First-principles data

Task: estimate the r²SCAN result for Ba4SbNbS8 (C2/m).
Answer: volume 27.9 Å³/atom

Q: What does PBE+D3(BJ) give for Zn4S3O (Cm) (+1.2% biaxial strain in the (010) plane)?
A: The volume is 17.7 Å³/atom.

Task: estimate the GGA-PBE result for PbSrSn2O6 (P4/mmm) (remark: doubtful).
Answer: directionally averaged hole effective mass (harmonic mean) 1.366 m₀

Q: What does GGA-PBEsol give for ordered PbZnSe0.5S0.5Te (P3m1)?
A: The volume is 32.1 Å³/atom.